Computed values

compound; space group; case; theory; remark; highest phonon wavenumber at q = 0 (without LO–TO splitting) [1/cm]
NaSbTe2; P4mm, tetragonal; -; PET-OMat-S+D3(BJ) (machine-learned potential); without LO-TO splitting; 184
intermetallic CrRu2Zn; Fm-3m, cubic; at 10 GPa; GGA-PBEsol; without LO-TO splitting; 263
BaAuZnGe2 (barium gold zinc germanide); I4mm, tetragonal; -; MACE-MPA-0 (machine-learned potential); without LO-TO splitting; 153
intermetallic Au4AgSn3; Pmm2, orthorhombic; -2% uniaxial strain along [001]; GGA-PBEsol; without LO-TO splitting; 174